DFT results

| formula | symmetry | case | method | remark | result |
|---|---|---|---|---|---|
| trigonal ordered Sn0.75Ge0.25O2 | P3221, no. 154 | - | r²SCAN | - | volume 16 Å³ per atom |
| RuSn2 | I4/mcm | - | the Boltzmann equation for a metal (r²SCAN, scaled by Ziman's formula, with PBEsol's spin-orbit correction) | - | phonon-limited resistivity at 77 K by Ziman's formula in r2SCAN, with any correction for spin-orbit coupling 4.35 μΩ cm |
| Li5Ni3N3 | P-62m | - | r²SCAN | - | bulk modulus 83 GPa |
| orthorhombic CrUO4 | Pbcn, no. 60 | - | Boltzmann equation in r²SCAN | without scattering by spins | ratio of the best direction's lattice thermal conductivity to the worst's at 300 K by the Boltzmann equation in r2SCAN 1.81; lattice thermal conductivity in r2SCAN at 300 K in the worst direction 7.07 W/(m K); mean lattice thermal conductivity at 300 K by the Boltzmann equation in r2SCAN 10.45 W/(m K) |
| orthorhombic BaTe2O6 | Cmcm, no. 63 | - | Boltzmann equation in r²SCAN | - | share of the lattice thermal conductivity that is tunnelling between modes at 300 K by the Boltzmann equation in r2SCAN 19.00 %; ratio of the best direction's lattice thermal conductivity to the worst's at 300 K by the Boltzmann equation in r2SCAN 3.63; lattice thermal conductivity in its worst direction at 300 K by the Boltzmann equation in r2SCAN 0.71 W/(m K); mean width of the phonons, as a share of their frequency, at 300 K by the Boltzmann equation in r2SCAN 3.55 %; mean lattice thermal conductivity in r2SCAN at 300 K 1.81 W/(m K) |
| orthorhombic Zr2Pd2Au | Cmcm, no. 63 | - | r²SCAN | - | formation energy -0.7 eV per atom |
| rhombohedral ZrTaC2 | R-3m, no. 166 | - | r²SCAN | - | shear modulus 209 GPa; Young's modulus 503 GPa |
| orthorhombic MgCd2S3 | Cmc21, no. 36 | - | HSE06 | without LO-TO splitting | highest zone-center phonon frequency 337 cm⁻¹ |
| orthorhombic Cu3In | Pmmn, no. 59 | - | r²SCAN | - | volume 14 Å³ per atom |
| (001) orthorhombic Hf3AlO surface | Cmcm, no. 63 | - | r²SCAN | - | surface energy 2.0 J/m² |
| Sr4Ta6O19 | I23 | - | the Bethe-Salpeter equation (on r²SCAN's bands) | - | binding energy of the lowest singlet exciton by the Bethe-Salpeter equation 0.358 eV; height of the lowest singlet exciton above the lowest triplet 0.800 meV; separation of the lowest singlet from the first that isn't dark 219 meV |
| rhombohedral Li3Sn4Se8 | R-3m, no. 166 | start: r²SCAN | G0W0 from r²SCAN | - | quasiparticle weight Z at the Fermi level by G0W0 from r2SCAN 0.676; narrowing of the bands at the Fermi level by G0W0 from r2SCAN -6 %; occupied bandwidth by G0W0 from r2SCAN 5.85 eV |
| (010) orthorhombic ordered Mg0.75Cd0.25Se surface | Pmn21, no. 31 | - | r²SCAN+rVV10 | - | surface energy 0.5 J/m² |
| monoclinic Ni2Mn3O8 | C2/m, no. 12 | - | r²SCAN+U | - | net magnetic moment 0.4 μB per atom |
| (102) tetragonal LaYMn4Si4 surface | P4/mmm, no. 123 | - | r²SCAN | - | surface energy 1.5 J/m² |
| Ti2ZnC | P63/mmc | - | r²SCAN | - | spread of the superconducting gap over the Fermi surface in r2SCAN, with any correction for spin-orbit coupling 184 %; London penetration depth without defects in r2SCAN, with any correction for spin-orbit coupling 56 nm; coherence length without defects in r2SCAN, with any correction for spin-orbit coupling 986 nm; product of λ and the phonons' mean square energy in r2SCAN, with any correction for spin-orbit coupling 419 meV²; logarithmic mean energy of the phonons that couple in r2SCAN, with any correction for spin-orbit coupling 15.5 meV |